zincblende ZnSe, In incorporated on the Zn sublattice neighboring an interstitial H atom (In_Zn–H_i) by hybrid DFT (HSE06) -> (0/2+) transition level above the valence band 1.06 eV, (0/2+) transition level below the conduction band 1.36 eV